Calculated properties

Formula, Space group, Functional, v_L (polycrystal) [km s⁻¹], Isotropic aggregate V_S [km s⁻¹], Debye temperature from elastic wave velocities [K], experiment
CuNi₃Ru₂W₂, Fmmm, DFT (PBEsol), 5.711, 2.959, 424.6, -
Mo4Ru5Rh3Co4, Fmm2, DFT (PBEsol), 6.838, 3.872, 545.7, -
CaPdPtAu4, I-4m2, DFT (PBEsol), 3.693, 1.683, 215.3, -
Al₂In₄N₄PSb, Cm, DFT (PBEsol), 5.369, 2.793, 358.4, -
CaMgAgInSe4, I-4, N12, 3.599, 1.552, 170.6, -
InPbPd, Ima2, DFT (PBEsol), 3.380, 1.661, 200.5, -
BaO₄Y₂, Fd-3m, SevenNet-0 (machine-learned potential), 5.309, 2.439, 311.0, -
Fe₅Sn, C2/m, DFT (PBEsol), 5.560, 2.919, 419.5, -
Fe₅Rh₃, Im-3m, PET-OMat-S (machine-learned potential), 5.483, 2.705, 382.8, -
B₂CrMg₂MnY₄, I4/mmm, HSE06 hybrid DFT, 5.740, 3.558, 413.7, -
ZrNbPd12Sb2, I4/mmm, DFT (PBEsol), 4.971, 2.456, 328.4, -
W5MoAlNi, Pmm2, HSE06 hybrid DFT, 5.628, 3.139, 423.5, -
Ge₂SiTa₃V₃, P-62m, r2SCAN meta-GGA, 5.745, 3.281, 439.2, -
Al₂Se₄Zn, Fd-3m, r2SCAN meta-GGA, 5.140, 2.842, 340.6, -
Hf₅Sb₂VZr, Amm2, r2SCAN meta-GGA, 4.096, 2.172, 261.0, -
HfOZnZr₂, Cmc2₁, DFT (PBEsol), 5.324, 2.976, 389.2, -
Ba₂NaO₆Ru, Fm-3m, SevenNet-l3i5 (machine-learned potential), 4.811, 2.513, 342.8, -
Fe₇Ni₃, C2/m, DFT (PBEsol), 5.060, 2.823, 423.6, "Fe0.7Ni0.3 (alloy, fcc, Fm-3m): longitudinal speed of sound 4.65 km/s (polycrystal, 298 K, austenitic, 30% Ni, ultrasonic), transverse speed of sound 2.69 km/s (polycrystal, 298 K, austenitic, 30% Ni, ultrasonic)"
MgS, F-43m, PET-OMat-S (machine-learned potential), 6.337, 3.107, 364.8, -
Al₃GaP₂Sb₂, Pm, r2SCAN meta-GGA, 5.597, 3.205, 364.7, -
TiMo2W3PtAl, P1, DFT (PBEsol), 5.421, 2.842, 381.6, -
Al₂Co₃NiPt₄, Amm2, r2SCAN meta-GGA, 4.804, 2.475, 348.5, -
In3Al2GaAs3Sb3, P31m, GAM, 4.000, 2.349, 246.7, -
MnFe4Ni, Amm2, DFT (PBEsol), 5.445, 3.011, 450.2, -